DFT results

crystal	case	theory	remark	reaction energy of the ligand uptake step [eV]
(11-20)-oriented α-AlF$_3$	reaction Al(HCOO)2* + F* + HCOOH(g) → Al(HCOO)3* + HF(g) at a top Al atom (originally bonded to 5 F), in-plane supercell area: 1.39 nm2	RPBE//r²SCAN+rVV10	not checked against measurements; a state may be metastable	0.40
F-terminated m-HfO$_2$(-111) (18.3 F nm⁻²)	reaction Hf(acnac)* + F* + Hacnac(g) → Hf(acnac)2* + HF(g) (acnac = 4-iminopent-2-en-2-olate) at a top Hf atom (originally bonded to 6 F; already out on the surface, 6.3 Å from its lattice site), 1.31 nm² supercell with the surface rebuilt	ωB97M-V//r²SCAN+rVV10	not checked against measurements; the surface has many rebuilt forms, and lower ones may exist; the surface is metastable, as it has a lower form	-0.87
β-PbF$_2$(111) slab	reaction Pb* + NH3(g) → Pb(NH3)* at a top Pb atom (originally bonded to 7 F), in-plane supercell area: 1.35 nm2	ωB97M-V//r²SCAN+rVV10	not checked against measurements	-0.53